hexagonal La2O3 in P-3m1, Co on La's site, charge +2, spin 3, about Cs symmetry, nucleus: Co with 4 O at 1.79 to 1.84 Å, part of the defect and with the most spin by r2SCAN on HSE06 geometries (remark: not checked against measurements; a lower, rearranged state exists) → CQ(⁵⁹Co) 70.0 MHz